orthorhombic La2NiSnS6 (space group Pmn21) | r2SCAN+rVV10 | mass density 5.20 g/cc | signed distance to the hull of all other phases (positive above) 55 meV per atom | energy of cohesion 5.03 eV per atom
monoclinic Fe(BF4)F (space group C2/c) | r2SCAN+U | mass density 2.93 g/cc | signed distance to the hull of all other phases (positive above) 5 meV per atom
orthorhombic Ba3In2Sb4 (space group Pnma), NSP calculation | r2SCAN meta-GGA | mass density 5.53 g/cc | energy of cohesion 3.28 eV per atom
tetragonal Ca8FeBi3ON2 (space group P4/mmm) | r2SCAN+rVV10 | mass density 5.24 g/cc | signed distance to the hull of all other phases (positive above) 87 meV per atom | energy of cohesion 4.16 eV per atom | Fermi-level density of states 0.12 per eV per atom
CaCuSnS2 (space group R-3m) | r2SCAN meta-GGA | mass density 4.11 g/cc | signed distance to the hull of all other phases (positive above) 217 meV per atom | energy of cohesion 3.99 eV per atom | Fermi-level density of states 0.35 per eV per atom
monoclinic InTi3N5 (space group Cm) | r2SCAN meta-GGA | mass density 4.77 g/cc | signed distance to the hull of all other phases (positive above) 143 meV per atom | energy of cohesion 5.69 eV per atom
rhombohedral Fe2PdAg (space group R-3m) | r2SCAN meta-GGA | mass density 9.49 g/cc | signed distance to the hull of all other phases (positive above) 86 meV per atom | energy of cohesion 4.06 eV per atom | Fermi-level density of states 0.46 per eV per atom
BiP2O6F (space group P-1) | r2SCAN+rVV10 | mass density 5.00 g/cc | signed distance to the hull of all other phases (positive above) -3 meV per atom | energy of cohesion 5.03 eV per atom
SrAl12O19 (space group P63/mmc) | r2SCAN meta-GGA | mass density 4.03 g/cc | signed distance to the hull of all other phases (positive above) -5 meV per atom | energy of cohesion 6.41 eV per atom
YBiS3 (space group C2/m) | r2SCAN meta-GGA | mass density 4.81 g/cc | energy of cohesion 4.44 eV per atom
RbInO2 (space group I-42d) | r2SCAN+rVV10 | mass density 5.14 g/cc | signed distance to the hull of all other phases (positive above) 84 meV per atom | energy of cohesion 4.02 eV per atom
orthorhombic TiCu3Si3 (space group Amm2) | r2SCAN meta-GGA | mass density 6.03 g/cc | signed distance to the hull of all other phases (positive above) 24 meV per atom | energy of cohesion 4.59 eV per atom | Fermi-level density of states 0.23 per eV per atom